- NaHgS [C2/m, #12], lattice parameters set to NaHgSe values: DSH calculated Eg^dir 3.005 eV
- Cu2ZnGa2S5 [Cm], +2.4% biaxial strain in the (010) plane: HSE06 calculated Eg^dir 1.572 eV